DFT results

Crystal & Space group & System & Functional & Remark & Result \\
\hline
VMoCr₂C₂ & #6 & - & rMS-RPBEl & - & volume 10.7 Å³/atom \\
BeZnSi2As4 & P1 & - & GGA-PBEsol & doubtful & electron effective mass 0.35 m_e \\
triclinic C$_{12}$H$_{10}$Cl$_{2}$ZnN$_{2}$O$_{4}$ & P$\bar{1}$ & - & rVV10 & - & computed smallest direct gap 2.423 eV \\
ZrPt2Ge3 & I4/mmm & - & PET-OMat-S (machine-learned potential) & - & volume 18.4 Å³/atom \\
IrRhGe4 & P4/mmm & on the lattice of IrRhSn4 & GGA-PBEsol & - & computed band gap 0.00 eV \\
WBO4 & I-4 & - & GGA-PBEsol & - & density of states within about 0.2 eV of the Fermi level 0.671 states/eV per atom \\
rhombohedral WPt$_{2}$Al$_{4}$ & R$\bar{3}$m & - & optB88-vdW & doubtful: it includes the strain energy of another functional's geometry & formation energy -0.61 eV/atom \\
trigonal ZrP$_{2}$O$_{6}$F$_{2}$ & P$\bar{3}$m1 & - & MS0 & - & computed band gap 4.82 eV \\
cubic Pb$_{2}$HfZrO$_{6}$ & Fm$\bar{3}$m & - & HSE06 hybrid DFT & - & electron effective mass 0.28 m_e \\
trigonal TiMoCo & P3m1 & on the lattice of WMoCo & DFT-LDA & - & magnetic moment 0.22 μB/atom \\
rhombohedral Ir$_{3}$CuAl$_{3}$ & R3m & -1.2% biaxial strain in the (10-10) plane & MACE-MPA-0 (machine-learned potential) & - & energy relative to the unstrained cell 3.980 meV/atom; mean in-plane stress, positive in tension -3.802 GPa \\
WMo & Cmm2 & - & LDA (VWN) & - & density of states within about 0.2 eV of the Fermi level 0.582 states/eV per atom \\